First-principles data

DFT-r2SCAN predicts that NaLiZrSe3 (space group C2/m) has a lowest Γ-point phonon frequency excluding acoustic modes (imaginary reported as negative) of 65.73 cm-1.
PET-OMat-S (machine-learned potential) gives MgYAlPb2 (space group P3m1) a lowest Γ-point phonon frequency excluding acoustic modes (imaginary reported as negative) of 53.96 cm-1.